First-principles data

Calculations on Ag₃Ni in Pm-3m with MN15-L (remark: doubtful) yield a near-Fermi-level density of states (DOS, window half-width ≈ 0.2 eV) of 0.448 states/eV per atom and a mean carrier speed at the Fermi energy of 5.409 10⁵ m/s.

With PBEsol, we obtain for Pd₅ScP in P4/mmm (remark: without LO-TO splitting) a top zone-centre optical mode of 338 1/cm.

Calculations on GeSi₆C in P3m1 (fixed SnSi₆C cell) with r²SCAN yield a near-Fermi-level density of states (DOS, window half-width ≈ 0.2 eV) of 0.058 states/eV per atom.

With r²SCAN+rVV10, we obtain for MgMoSe4 in C2/c (+3% biaxial strain in the (010) plane, other dimensions held) a lowest Γ-point phonon frequency excluding acoustic modes (imaginary reported as negative) of -34.75 1/cm.